DFT results

hexagonal vanadium nitride (P-6m2), Pd in solid solution, Δμ$_i$ ≤ 0 and vacancy E$_f$ ≥ 0 as the only bounds on the rich limits, no limits from other compounds by optB86b-vdW on r2SCAN geometries (remark: the same calculation in r2SCAN missed its lab check; this route is in doubt) -> equilibrium E$_a$ for V-vacancy-assisted diffusion from the ground-state site, V-rich 7.03 eV, equilibrium E$_a$ for N-vacancy-assisted diffusion from the ground-state site, V-rich 5.02 eV, equilibrium E$_a$ for V-vacancy-assisted diffusion from the ground-state site, N-rich 4.30 eV, equilibrium E$_a$ for N-vacancy-assisted diffusion from the ground-state site, N-rich 13.22 eV
trigonal divanadium nitride (P-31m), Bi in solid solution, Δμ$_i$ ≤ 0 and vacancy E$_f$ ≥ 0 as the only bounds on the rich limits, no limits from other compounds by PBEsol on r2SCAN geometries (remark: the same calculation in r2SCAN missed its lab check; this route is in doubt) -> equilibrium E$_a$ for V-vacancy-assisted diffusion from the ground-state site, V-rich 3.66 eV, equilibrium E$_a$ for V-vacancy-assisted diffusion from the ground-state site, N-rich 1.98 eV